DFT results

vdW-DF-cx gives HfZrPtTeS5 (Cm, #8) an electronic DOS in a window of about ±0.4 eV centered on the Fermi energy of 0.349 states/eV per atom.
DFT (LDA) gives zinc tin trioxide (C2/m, #12) (remark: doubtful) a direction-averaged hole mass m_h (harmonic mean) of 2.687 m_e.